Calculated properties

According to DD-RSH-CAM, a nickel substitutional on indium in AlInP2 (P-4m2) (remark: this charge state isn't settled) has a shortest Ni–P bond length, q = 0 of 2.40 Å, an off-center displacement of Ni (charge state 0) of 0.01 Å, a shortest Ni–P bond length, q = -1 of 2.42 Å and an off-center displacement of Ni (charge state -1) of 0.09 Å.
At the r2SCAN level, a nickel substitutional on indium in Al3InP4 (P-43m) (an ordered alloy) shows a shortest Ni–P bond length, q = 0 of 2.29 Å, an off-center displacement of Ni (charge state 0) of 0.01 Å, a shortest Ni–P bond length, q = -1 of 2.28 Å, an off-center displacement of Ni (charge state -1) of 0.13 Å, a shortest Ni–P bond length, q = -2 of 2.29 Å and an off-center displacement of Ni (charge state -2) of 0.03 Å.